Computed values

When dissociative electron capture by gaseous Ti(SiH₃)Cl₃ to form the TiCl₃⁻ anion and neutral SiH₃ is calculated with PBE0-D3(BJ)//ωB97X-D3(BJ) (remark: not checked against measurements), the thermochemical threshold energy at 0 K is -0.42 eV.
We ran rev-vdW-DF2//r²SCAN+rVV10 on the reaction RuO4 → RuO3* + O* at a full inhibitor layer of methanethiol (bound by MeSH → CH3S* + ½ H2; 6.1 per nm²) on Cu(111) (clean surface) (1.48 nm² cell) (remark: not checked against measurements) and found that its transition-state energy (relative to the separated reactants) is -0.50 eV, its shift of the transition-state energy by the inhibitor (inhibited less uninhibited surface, each at its best site) is 1.30 eV and its reaction energy (from the separated reactants to the adsorbed products) is -1.19 eV.
When the reaction MoO2Cl2* → MoOCl2* + O* on Mo(110) precovered with 10.7 H per nm² (1.12 nm² cell) is calculated with RPBE//rev-vdW-DF2 (remark: the layer rearranges into a higher form than its reference, and a lower one may exist; it may split as it lands), the activation barrier from the adsorbed reactant is 0.04 eV.
We ran r²SCAN-D4//PBE0-D3(BJ) on the gas-phase reaction Al(N(CH3)2)Cl2 → AlHCl2 + CH3NCH2 (remark: the same calculation in ωB97M-V missed its lab check on main-group barriers; the saddle lies below the separated products) and found that its activation enthalpy at 298 K (one step) is 148.6 kJ/mol.
We ran r²SCAN-D4/SMD//B3LYP-D4 with no outer waters on the aqueous conversion of [MoO3(C2O4)]²⁻ (distorted trigonal bipyramidal, singlet, ligand bound by 2 carboxyl O) to [MoO2(C2O4)(OH)2]²⁻ (octahedral, singlet, ligand bound by 2 carboxyl O) (balanced by liquid water; ligand, in any protonation state: oxalate) (remark: not checked against measurements) and found that its standard Gibbs energy change at 25 °C is 12.8 kJ/mol.
We ran r²SCAN+rVV10 in VASP on AlMe2Cl adsorbed on GaN(0001), with OH on three in four of the top Ga atoms and H2O on the rest (coverage 0.95 per nm², intact) (remark: not checked against measurements; the slab has an unscreened polarization field; counts from the monomer, though the vapour can be largely dimers; the surface is metastable, as it has a lower form) and found that its adsorption energy (negative if bound) is -1.78 eV.
When the gas-phase ion-pair formation e⁻ + HiPr-fmd → CH3CHNCHNHCH(CH3)2⁺ + CH3⁻ + e⁻ (parent molecule: N,N'-diisopropylformamidine) is calculated with r²SCAN-D4//ωB97X-D3(BJ) (remark: not checked against measurements), the thermochemical threshold energy at 0 K is 8.60 eV.
We ran RPBE + Boltzmann transport with electron-phonon scattering on β-Ta2H (space group C222) (axes a < b < c) (remark: the same calculation in r2SCAN missed its lab check) and found that its phonon-limited resistivity at 295 K (along a) is 11.2 μΩ cm, its phonon-limited resistivity at 295 K (along b) is 13.0 μΩ cm, its phonon-limited resistivity at 295 K (along c) is 12.8 μΩ cm, its phonon-limited resistivity at 295 K (from the conductivity's mean over directions) is 12.3 μΩ cm and its electron mean free path at 295 K, as ρλ over the phonon-limited resistivity is 7.52 nm.
We ran r²SCAN ΔSCF on the N-O pair (Nᵢ–Oᵢ) in 4H-SiC (4H polytype, charge -1, on the C site with 4 Si at 1.88 to 1.90 Å, atom: O with 1 C at 1.44 Å and 3 Si at 1.84 to 2.00 Å, part of the defect) (remark: such values missed their lab check) and found that its core-level O 1s binding-energy shift (relative to O on C's site at charge +2) is -3.39 eV, its initial-state part of the O 1s shift (relative to O on C's site at charge +2) is -3.99 eV and its final-state (screening) part of the O 1s shift (relative to O on C's site at charge +2) is 0.60 eV.
When a Zn atom (bonded to 4 O; 3.85 Å from the defect) at an O vacancy holding two H (charge 0; as two H on metals; the missing O was bonded to 2 In, 1 Ga and 1 Zn; nearest metals In at 2.1 Å, Zn at 2.2 Å, Ga at 2.3 Å, In at 2.6 Å and Zn at 3.0 Å) in InGaZnO₄ with an amorphous structure is calculated with DFT (r2SCAN) (remark: such values missed their lab check; a learned potential made the glass; the sign means little, as η is near 1), the quadrupole coupling C_Q of ⁶⁷Zn is -21.9 MHz and the field-gradient asymmetry η is 0.94.
When a H interstitial defect (Hᵢ) in zircon-type HfSiO₄ (charge 0, spin 1/2, about C2 symmetry, nucleus: O with 1 Si at 1.64 Å and 2 Hf at 2.12 to 2.29 Å, 1.92 Å from the atom with the most spin, mean of 2 alike) is calculated with r²SCAN on HSE06 geometries (remark: this charge is never the stable one), the quadrupole coupling eQVzz/h of ¹⁷O is -2.50 MHz and the net spin on the atom (in its Voronoi cell) is 0.115 electrons.
When electron ionization of gaseous FeCl₂(CO)₃ with neutral loss of FeCl₂(CO)₂ to leave CO⁺ and 2 free electrons is calculated with B2GP-PLYP-D3(BJ)//ωB97X-D3(BJ) (remark: not checked against measurements; a ground state's spin is unsure), the thermochemical threshold energy at 0 K is 14.21 eV.
We ran rev-vdW-DF2 on 2,2,6,6-tetramethyl-3,5-heptanedione (enol) adsorbed on TiN(111), with a full layer of O in the places of the next N, and H on one O in three (coverage 0.62 per nm², intact) (remark: not checked against measurements; an idealized termination) and found that its adsorption energy (negative if bound) is -1.12 eV.
When a free-standing (111) slab of polar orthorhombic (Pca21) HfO₂ with 5 cation layers (polar axis c, with 1 H2O taken up on each face per 45 Å² cell) is calculated with r²SCAN+rVV10 (remark: not checked against measurements), the mean bond length of OH bound to 1 cation (at the polarization's positive face) is 2.03 Å, the mean Bader charge of OH bound to 1 cation (at the polarization's positive face) is -0.66 e, the mean bond length of OH bound to 2 cations (at the polarization's positive face) is 2.15 Å and the mean Bader charge of OH bound to 2 cations (at the polarization's positive face) is -0.69 e.
We ran harmonic transition-state theory on optB88-vdW//rev-vdW-DF2 on isomerization of the cyclic adsorbate cyclo[C(C)CCHCHCH]* to ring-opened CCHCHCHCC* on Ru(0001) (remark: the same calculation in rev-vdW-DF2 missed its lab check on barriers) and found that its log10 of the forward rate constant in s⁻¹ (200 °C) is 6.8, its log10 of the forward rate constant in s⁻¹ (300 °C) is 8.1, its log10 of the forward rate constant in s⁻¹ (400 °C) is 9.0 and its log10 of the backward rate constant in s⁻¹ (300 °C) is 4.0.
We ran transition-state theory on rev-vdW-DF2//r²SCAN+rVV10 on WCl5 adsorbed on a full inhibitor layer of bis(dimethylamino)dimethylsilane (bound by SiMe2(NMe2)2 + H* → SiC4H12N* + C2H7N; 1.8 per nm²) on amorphous Al₂O₃ film surface with an areal OH density of 7.2/nm² (1.11 nm² cell) (remark: not checked against measurements; it binds more strongly between the inhibitors; one patch of a glass that a learned potential made; rates may be too high at low temperature; the slab has a lower form; with estimated vibrations) and found that its log10 of the rate constant of molecular desorption in s⁻¹ (250 °C) is 12.1.
When the aqueous ligand exchange [Ru(H₂O)₆]³⁺ + C₄H₅NO₄²⁻ → [Ru(C₄H₅NO₄)(H₂O)₃]⁺ + 3 H₂O (ligand, in any protonation state: iminodiacetate) is calculated with PBE0-D3(BJ)/SMD//B3LYP-D4 with 12 explicit outer waters (remark: the same calculation in ωB97M-V/SMD missed its lab check; the method's mean absolute error on like measurements is 2.2 log units; a structure keeps a stray imaginary mode), the log10 of the binding constant at 25 °C is 25.7.
We ran r²SCAN+rVV10 on perovskite BaTiO3 with 1 Si for Ti in 8 formula units (stress-free, space group Cm) (remark: not checked against measurements; functionals give different space groups) and found that its effective coordination number of Ti is 5, its largest displacement of Ti from its ideal site is 0.24 Å, its mean bond length of Si is 1.761 Å, its shortest bond of Si is 1.681 Å, its effective coordination number of Si is 4.4 and its largest displacement of Si from its ideal site is 0.36 Å.
When a supported Mo_3 cluster on bare AlN(101̄0) (unreacted with the surface) is calculated with r²SCAN+rVV10 (remark: this method missed its lab check), the energy of the heaped or upright form less the flat-lying form is 1.22 eV.
We ran DFT-PBEsol on random substitution of nitrogen by sulfur in Ta₂N (space group P3̄m1) (12.1 per 100 lattice sites, or 36% of the N sites) and found that its density of states at the Fermi level is 0.50 states/(eV atom).
When CH₃CH₂OH adsorbed on the Co (0001) facet is calculated with r²SCAN+rVV10//rev-vdW-DF2 (remark: the same calculation in rev-vdW-DF2 missed its lab check on binding energies), the harmonic free energy of adsorption at 10 Pa (200 °C) is 0.41 eV, the harmonic free energy of adsorption at 10 Pa (300 °C) is 0.65 eV and the harmonic free energy of adsorption at 10 Pa (400 °C) is 0.89 eV.
We ran HSE06 ΔSCF on r²SCAN+rVV10 geometries on a surface Si atom (bonded to 4 O, and to O of the adsorbate; 1.0 Å below the adsorbate-free surface's top heavy atom) beside intact adsorbed AlMe2(OiPr) on dehydrated amorphous SiO₂ with strained, exposed Si sites and 1.4 free OH/nm² (coverage 0.69 per nm²) (remark: its lab check passed, but had no case like this; one small patch, and a learned potential made the glass; the surface is metastable, as it has a lower form; at best metastable, as a reacted form is lower) and found that its core-level Si 2p3/2 binding energy (from the vacuum level of the adsorbate-free surface, calibrated to one measured line) is 109.10 eV and its core-level Si 2p3/2 binding-energy shift (relative to the substrate's own line) is 0.25 eV.
We ran DLPNO-CCSD(T)/CBS//B3LYP-D4 plus ωB97M-V/SMD solvation on Si–Br bond rupture by F⁻(aq) in the post-halogen-etch silicon model cluster SiH₂(SiH₃)–Br (3 further explicit waters, etchant at 1 mol/L, associative path) (remark: this method missed its lab check; the change with temperature is unreliable; rough, as its top isn't a saddle) and found that its log10 of the Eyring rate per bond in s⁻¹ (80 °C, 1 mol/L of etchant) is 6.5.
We ran LDA on r²SCAN+rVV10 geometries on a T-phase (P42/nmc) ZrO₂ (101) film with 6 layers of metal ions and vacuum on both sides (indexed on a 3.6 × 3.6 × 5.2 Å cell, bare, doped with 1 Ge for Zr per 45 Å² cell, dopants in the second cation layer) (remark: the same calculation in r2SCAN+rVV10 missed its lab check) and found that its segregation energy from the film's middle (negative if favorable) is -0.053 eV per Ge.
We ran r²SCAN+rVV10 on the reaction Si-C + H2 → Si-H + H-C of one molecule with one Si-C bond in hydrogenated amorphous silicon carbide (SiC:H) with 42% H (modelled as Si40C44H60) (at one 2.1 Å bond picked for a low product, with the attacked Si bonded to 4 C, and the leaving C to 4 Si at angles of 98°, 109° and 128° to the bond, in the product) (remark: the glass is a bond-switching model) and found that its Bader charge of the attacked Si is 2.69 e, its Bader charge of the leaving C is -2.08 e, its Bader charge of the molecule's attacking H is -0.67 e and its Bader charge of the transferred H is 0.00 e.
When Ag/β-Mo₂N(001) (single adatom, clean surface) is calculated with rev-vdW-DF2 (remark: the same calculation in r2SCAN+rVV10 missed its lab check on barriers), the hopping diffusion barrier in the easiest direction is 0.799 eV and the hopping diffusion barrier in the second easiest direction is 0.889 eV.
When gaseous SnCl2(CO) (name: carbonyldichlorotin) is calculated with ωB97M-V//ωB97X-D3(BJ), the Cl 3p share of the orbital emptied by vertical ionization is 49 %, the Sn 5s share of the orbital emptied by vertical ionization is 29 %, the Sn 5p share of the orbital emptied by vertical ionization is 19 % and the root-mean-square radius of the orbital emptied by vertical ionization is 2.1 Å.
We ran r²SCAN+rVV10 on the band of the antisymmetric N-H stretch of weakly hydrogen-bonded NH2 bonded to Si (2 modes per cell) at the reacting site after the step N-MoF5* + N2H4 → N-MoF4(NHNH2)* + HF (earlier: MoF6 binds at N-H and loses F as HF; one surface proton had also moved) on β-Si₃N₄(0001) surface terminated with 6.0 NH₂ and 6.0 NH per nm² (1.5 nm² cell) (remark: such values missed their lab check in r2SCAN+rVV10; the product may have lower forms; rough for a hydrogen-bonded group) and found that its anharmonic wavenumber (Morse estimate) is 3443 cm-1.
We ran PBE0-D3(BJ)/SMD//B3LYP-D4 on aqueous-phase scission of the gallium–oxygen bond in GaF₂(H₂O)-OGa(OH)₂(H₂O) (a molecular model for Ga₂O₃) by the HF₂⁻ ion (3 further explicit waters, etchant at 1 mol/L, a path on which the metal first binds the new group) (remark: this method missed its lab check; includes the metal's uptake of water; the metal may hold too few waters; forms with a further bridge, which can be much lower, were left out) and found that its Gibbs energy of the product complex relative to the separated reactants (25 °C) is -29.6 kJ/mol.
When N₂H₄ on clean NiAl(110) (coverage 1.08 per nm², intact) is calculated with r²SCAN+rVV10 (remark: this method missed its lab check), the adsorption energy (negative if bound) is -1.18 eV.
We ran r²SCAN+rVV10 on Sc:ZrO₂ in the antipolar Pbca phase, 6.25 cation% Sc, with compensating V_O on 1.56% of O sites (clamped to the polar phase's (001) plane at +2% biaxial strain, in its own lowest orientation, one quasi-random Zr30Sc2O63 cell) and found that its volume per cation site is 34.31 Å³ and its mean in-plane stress (positive if tensile) is 6.6 GPa.
When SiMe3(NMe2) adsorbed on a free sheet of graphene (coverage 0.77 per nm², intact) is calculated with RPBE-D3//r²SCAN+rVV10 (remark: not checked against measurements), the adsorption energy (negative if bound) is -0.53 eV.